Calculated properties

Calculations on trigonal Ru2PtAg in P3m1 (at 8 GPa) with DFT (r2SCAN) yield a density of states within about 0.4 eV of the Fermi level of 0.639 states/eV per atom.
With rev-vdW-DF2, we obtain for orthorhombic SbB7N8 in Amm2 (remark: doubtful) a density of states within about 0.4 eV of the Fermi level of 0.175 states/eV per atom.
Calculations on trigonal Sn4TiS2Se8 in P-3m1 (at 6 GPa) with rev-vdW-DF2 yield a density of states within about 0.4 eV of the Fermi level of 0.184 states/eV per atom.
With DFT (PBE), we obtain for cubic Mn3S4 in Fd-3m (+1.2% biaxial strain in the (111) plane) a density of states within about 0.4 eV of the Fermi level of 0.609 states/eV per atom, a spin polarisation near the Fermi level of 58.06 % and a largest spin moment on one atom of 3.713 μB.
With r2SCAN+rVV10, we obtain for trigonal Sn2Pt3Se10 in P-3m1 a density of states within about 0.4 eV of the Fermi level of 0.152 states/eV per atom.
With DFT (PBE), we obtain for orthorhombic Ti2TaVO8 in Pmm2 (+4.5% shear strain between [100] and [001]) a density of states within about 0.4 eV of the Fermi level of 0.262 states/eV per atom, a spin polarisation near the Fermi level of 48.02 % and a largest spin moment on one atom of 1.508 μB.
With PW91, we obtain for tetragonal MgFe3Se4 in P-4m2 (no spin) a density of states within about 0.4 eV of the Fermi level of 1.039 states/eV per atom.
With DFT (PBEsol), we obtain for monoclinic ordered Hf0.5Ti0.5MoO4 in P2/m (+0.5% uniaxial strain along [001]) a density of states within about 0.4 eV of the Fermi level of 0.445 states/eV per atom, a spin polarisation near the Fermi level of 73.29 %, a largest spin moment on one atom of 0.951 μB, an energy relative to the unstrained cell of 0.147 meV/atom and a uniaxial stress, positive in tension of 0.612 GPa.